Crystal & Space group & System & Functional & Remark & Result \\
\hline
ScAl7N8 & Cm & Sb on Sc's site, an ordered alloy, with the pure elements as reservoirs & rev-vdW-DF2 with HSE06 band edges & not checked against measurements & formation energy with Fermi level in mid gap 5.70 eV; most stable charge with Fermi level in mid gap 2 e \\
monoclinic diarsenic tritelluride & - & zirconium on the arsenic site, at the 4i position with 6 Te nearest neighbours, average bond length 2.87 Å, with elemental reservoirs & HSE06 & a hybrid suits this metal reservoir poorly; not checked against measurements & formation energy with Fermi level in mid gap -2.84 eV; most stable charge with Fermi level in mid gap 1 e; formation energy with Fermi level at valence band top (charge +1) -3.22 eV; formation energy with Fermi level at valence band top (charge -3) -0.51 eV \\
zinc monoxide (ZnO) & - & silicon interstitial, atoms exchanged with reservoirs of the pure elements & rev-vdW-DF2 with HSE06 band edges & a lower state may be missing; an unsure finite-size correction; not checked against measurements & formation energy with Fermi level in mid gap -1.29 eV; most stable charge with Fermi level in mid gap 4 e \\
alpha-quartz silicon(IV) oxide & P3$_2$21 & copper interstitial, atoms exchanged with reservoirs of the pure elements & rev-vdW-DF2 with HSE06 band edges & a lower state may be missing; not checked against measurements & formation energy with Fermi level in mid gap 2.14 eV; most stable charge with Fermi level in mid gap 1 e \\
rhombohedral diantimony tritelluride & R$\bar{3}$m & tantalum on the antimony site, atoms exchanged with reservoirs of the pure elements & HSE06 & an unsure finite-size correction; a hybrid suits this metal reservoir poorly; not checked against measurements & formation energy with Fermi level in mid gap 0.01 eV; most stable charge with Fermi level in mid gap 2 e; formation energy with Fermi level at valence band top (charge +2) -0.42 eV; formation energy with Fermi level at valence band top (charge +1) -0.17 eV; formation energy with Fermi level at valence band top (charge 0) 0.21 eV \\
rhombohedral IGZO (ZnInGaO$_4$) & R3m & boron on the indium site, atoms exchanged with reservoirs of the pure elements & rev-vdW-DF2 with HSE06 band edges & not checked against measurements & formation energy with Fermi level in mid gap 0.39 eV; most stable charge with Fermi level in mid gap 0.00 e \\
monoclinic diarsenic triselenide & P2$_1$/c & molybdenum interstitial, atoms exchanged with reservoirs of the pure elements & r2SCAN+rVV10 with HSE06 band edges & a lower state may be missing; not checked against measurements & formation energy with Fermi level in mid gap 1.22 eV; most stable charge with Fermi level in mid gap 0.00 e \\
aluminium antimonide (AlSb) & - & carbon on the aluminum site, atoms exchanged with reservoirs of the pure elements & r2SCAN+rVV10 with HSE06 band edges & not checked against measurements & formation energy with Fermi level in mid gap 4.80 eV; most stable charge with Fermi level in mid gap 0.00 e \\
cubic In$_3$AlAs$_4$ & P$\bar{4}$3m & tantalum interstitial, atomically ordered alloy, each species in equilibrium with its pure elemental phase & rev-vdW-DF2 with HSE06 band edges & a lower state may be missing; not checked against measurements & formation energy with Fermi level in mid gap 3.55 eV; most stable charge with Fermi level in mid gap 3 e \\
YAG (Y3Al5O12) & Ia-3d & Zr on Al's site, on the 16a site with 6 O neighbours at a mean 1.92 Å, with the pure elements as reservoirs & HSE06 & a lower state may be missing; a hybrid suits this metal reservoir poorly; not checked against measurements & formation energy with Fermi level in mid gap -1.22 eV; most stable charge with Fermi level in mid gap 1 e; formation energy with Fermi level at valence band top (charge +1) -4.36 eV; formation energy with Fermi level at valence band top (charge 0) 1.48 eV; formation energy with Fermi level at valence band top (charge -1) 7.49 eV \\
rutile SnO2 & P42/mnm & interstitial Mo, with the pure elements as reservoirs & r2SCAN with HSE06 band edges & a lower state may be missing; an unsure finite-size correction; not checked against measurements & formation energy with Fermi level in mid gap 0.17 eV; most stable charge with Fermi level in mid gap 3 e \\
cubic SrTiO3 & Pm-3m & Zr on Ti's site, with the pure elements as reservoirs & HSE06 & a hybrid suits this metal reservoir poorly; not checked against measurements & formation energy with Fermi level in mid gap -0.38 eV; most stable charge with Fermi level in mid gap 0.00 e; formation energy with Fermi level at valence band top (charge 0) -0.38 eV \\